Simulation summary

Crystal  System  Functional  Remark  I-Al distance at the transition state (a bond that the reaction forms) [Å]  H-F distance at the transition state (a bond that the reaction forms) [Å]  H-I distance at the transition state (a bond that the reaction breaks) [Å]  F-Al distance at the transition state (a bond that the reaction breaks, shorter of two) [Å]  F-Al distance at the transition state (a bond that the reaction breaks, longer of two) [Å]  Lower bound on the transition state's imaginary frequency [cm-1]
amorphous-phase AlOF  ligand transfer F* + HI → I* + HF, which hands I to a top Al atom (originally bonded to 4 F and 2 O), 1.39 nm² cell  r2SCAN+rVV10  one site of one small amorphous model; the starting site has a lower form  2.88  1.02  2.06  2.00  3.58  22